DFT results

With r²SCAN, we obtain for the point defect Pd_Au in Zr-Au compound ZrAu in P4/nmm, No. 129 (substitution level 1/16) a substitution energy E_sub of -0.1 eV.

With WC, we obtain for a sheet of W2S3Te a calculated maximum gap around the Fermi energy of 1.625 eV and a calculated energy of the lowest unoccupied state relative to the highest occupied state of 1.625 eV.

With HSE06, we obtain for a neutral Zr vacancy (site 3 of 3) in Zr3Nb4N7 in Cm (42-atom cell, from the pure elements) (remark: doubtful: it includes the strain energy of another functional's geometry) a formation enthalpy of 2.1 eV.

With mTASK, we obtain for the point defect Cd_Li (site 2 of 2) in lithium scandium rhodium oxide (Li2ScRhO4) in P2/m, No. 10 (substitution level 1/8) a calculated maximum gap around the Fermi energy of 1.814 eV and a calculated energy of the lowest unoccupied state relative to the highest occupied state of 0.000 eV.

Calculations on the (100) facet of Ta-W compound TaW3 in Immm, No. 71 (d_slab = 9.5 Å) with r²SCAN yield a near-Fermi-level density of states (DOS, window half-width ≈ 0.2 eV) of 0.704 states/eV per atom.

With SevenNet-0 (machine-learned potential), we obtain for the (001) facet of strontium monofluorophosphate in P21/c, No. 14 (d_slab = 3.4 Å) a specific surface energy of 0.3 J/m².

With PBEsol, we obtain for the (010) facet of zirconium molybdenum ruthenium silicide (Zr3MoRu2Si3) in Amm2, No. 38 (d_slab = 11.8 Å) a work function φ of 4.0 eV.

Calculations on a (001) film of scandium vanadium antimonide (ScVSb) (~13 Å thick, indexed on the ordered crystal's axes) with AM05 yield a near-Fermi-level density of states (DOS, window half-width ≈ 0.2 eV) of 0.839 states/eV per atom.

With LDA, we obtain for Sc4Cu4Hf4AsS15 in Pm, No. 6 a calculated energy of the lowest unoccupied state relative to the highest occupied state of 0.000 eV.

Calculations on a sheet of InBiS in C2/m (3 layers) with rVV10 yield an ionization energy of 4.8 eV.

With PBEsol, we obtain for As substituting for O (site 3 of 4) in CaGa4O7 in C2/c (1 in 14) a total spin moment m_s of the cell of 1 μ_B and a largest atomic spin magnetic moment of 0.368 μ_B.

Calculations on the (110) surface of TiAu2Al in Fm-3m (9.0 Å film) with HSE06 yield a work function φ of 4.6 eV.

With r²SCAN, we obtain for the (100) facet of Sc-Mn-Rh compound Sc2MnRh3 in Cmmm, No. 65 (d_slab = 8.7 Å) an average nearest-neighbor distance of 2.663 Å, a z_max − z_min of the slab's atomic positions of 6.738 Å and a minimum interatomic distance of 2.619 Å.

With HSE06, we obtain for the (10-10) facet of Ca-Bi compound CaBi in P63/mmc, No. 194 (d_slab = 8.4 Å) (remark: doubtful) a calculated direct gap E_g,dir of 0.915 eV.

Calculations on the (010) facet of zirconium titanium nitride (ZrTi3N2) in Amm2, No. 38 (d_slab = 10.4 Å) with r²SCAN yield an average nearest-neighbor distance of 2.079 Å, a z_max − z_min of the slab's atomic positions of 9.498 Å and a minimum interatomic distance of 1.994 Å.

Calculations on cesium lithium iodide (CsLiI2) in Immm, No. 71 with r²SCAN yield an average electron effective mass of 0.38 mₑ.

Calculations on Ba substituting for La in LaIn2Sn in P4/mmm (1 in 8) with MACE-MPA-0 (machine-learned potential) yield a substitution energy E_sub of 1.0 eV.

Calculations on a neutral Zn-on-Cd antisite in MgCdZn4S6 in R3m (48-atom cell) with r²SCAN yield an avg. 1NN radial relaxation around the defect (+ outward, − inward) of -0.154 Å and a largest displacement magnitude among host-lattice atoms of 0.203 Å.

Calculations on the (010) facet of Hf4CN in Cmmm, No. 65 (d_slab = 11.3 Å) with r²SCAN yield a specific surface energy of 2.3 J/m².

Calculations on the (110) facet of Ca-Sc-Zn-Ga compound CaScZnGa in F-43m, No. 216 (d_slab = 12.2 Å) with PBEsol yield a work function φ of 3.4 eV.

Calculations on BaSr2Pb2Nb4O15 in P3m1, No. 156 with r²SCAN yield a formation energy from the elements of -2.9 eV/atom.

Calculations on the (100) facet of Ba-Au-Sn compound BaAu2Sn2 in P4/nmm, No. 129 (d_slab = 4.8 Å) with PET-OMat-S (machine-learned potential) yield a specific surface energy of 0.5 J/m².

Calculations on the point defect Rb_Sr (6-fold site) in strontium orthovanadate in R-3m, No. 166 (substitution level 1/12) with r²SCAN yield a total spin moment m_s of the cell of 1 μ_B and a largest atomic spin magnetic moment of 0.070 μ_B.

With r²SCAN, we obtain for the (10-10) facet of La-Rh-Ni-Sn compound La3RhNi2Sn3 in P-62m, No. 189 (d_slab = 19.2 Å) an average nearest-neighbor distance of 2.827 Å, a z_max − z_min of the slab's atomic positions of 17.92 Å and a minimum interatomic distance of 2.631 Å.

Calculations on Pb substituting for Ge in CaGeO3 perovskite in Pnma (1 in 8) with HSE06 yield a calculated maximum gap around the Fermi energy of 3.442 eV and a calculated energy of the lowest unoccupied state relative to the highest occupied state of 3.442 eV.

Calculations on the point defect v_C^{×} (next to 1 C) in disilicon carbide in P2/m, No. 10 (24-atom simulation cell, Si-rich chemical potentials) with HSE06 (remark: doubtful: it includes the strain energy of another functional's geometry) yield a formation enthalpy of 3.5 eV.

Calculations on the (110) facet of CrGeO4 in I41md, No. 109 (d_slab = 4.4 Å) with r²SCAN yield a specific surface energy of 1.3 J/m².

With rSCAN, we obtain for Sn4Ge11Si in P3m1, No. 156 a near-Fermi-level density of states (DOS, window half-width ≈ 0.4 eV) of 0.133 states/eV per atom.

With OFR2, we obtain for the point defect P_As (next to 6 Cr and 3 Pd) in chromium palladium arsenide (CrPdAs) in P-62m, No. 189 (16.7% P-doped) a near-Fermi-level density of states (DOS, window half-width ≈ 0.4 eV) of 0.370 states/eV per atom, a spin polarization P close to the Fermi level of 11.71 %, a total spin moment m_s of the cell of 18.31 μ_B and a largest atomic spin magnetic moment of 3.025 μ_B.

With SG4, we obtain for the point defect Cl_Se (next to 3 Ta) in a sheet of tantalum molybdenum selenide (TaMoSe4) (substitution level 1/24) a work function φ of 5.0 eV.

With r²SCAN-L, we obtain for the point defect Ca_Zn in wurtzite zinc selenide (substitution level 1/24) a calculated maximum gap around the Fermi energy of 1.703 eV and a calculated energy of the lowest unoccupied state relative to the highest occupied state of 1.703 eV. In experiments on undoped ZnSe (wurtzite, P63mc), the band gap is 2.8 eV (300 K, direct).

Calculations on the point defect v_In^{×} (site 3 of 4) in Mg-In-Ga compound MgIn9Ga2 in P4/mmm, No. 123 (24-atom cell, chemical potentials of the pure elements) with PBEsol yield a formation enthalpy of 0.6 eV.